r²SCAN predicts that Eu₂HfO₅ (space group Imm2, no. 44) has a ΔE_f of -3.39 eV/atom.
r2SCAN+U gives LiV3O4 (space group Pm-3m) a ΔE_f of -2.29 eV/atom.
HSEsol predicts that CsTlI₂ (space group Fm3̄m, no. 225) has a ΔE_f of -1.15 eV/atom.
r2SCAN+U gives NaMnPd₂O₆ (space group Cmcm, no. 63) a ΔE_f of -1.18 eV/atom.